Simulation summary

Ta5W4(109) surface (space group #139); DFT (r2SCAN); WF: 4.86 eV